Calculated properties

PBEsol predicts that the (100) surface of WTaSi₄ (Cmmm) (9.2 Å film) has a vacuum work function of 4.3 eV.
PBEsol gives a neutral In vacancy defect (v_In) in InAlO₃ (P6₃/mmc) (30-atom cell) a net spin magnetic moment per cell of 3 μB and a maximum atom-resolved spin moment of 0.292 μB.
PBE+D3(BJ) predicts that HfSn₂Se₆ (C2/m) has a lattice parameter a of 13.67 angstrom, a unit-cell parameter b of 3.792 angstrom, a unit-cell edge length c of 9.084 angstrom, a calculated density of 6.469 g/cm^3, a mean nearest-neighbour (NN) spacing of 2.699 angstrom and an angle β between the conventional lattice vectors a and c of 104.0 deg.
r2SCAN gives Hf₂TaNbN₄ (Pmm2) a cell volume per atom of 11 Å³ per atom.